Simulation summary

GaZn2PN4 (space group I-4, tetragonal), (102) surface plane
functional: DD-RSH-CAM, as a correction to r2SCAN+rVV10
DD-RSH-CAM electron affinity: 2.65 eV
DD-RSH-CAM ionization potential of the most stable surface: 7.17 eV

SrBON (space group R3c, rhombohedral), (11-20) surface plane
functional: DD-RSH-CAM, as a correction to r2SCAN
remark: a learned potential puts a cut that couldn't be used 0.16 J/m² lower
DD-RSH-CAM electron affinity: -2.54 eV
DD-RSH-CAM ionization potential of the most stable surface: 3.37 eV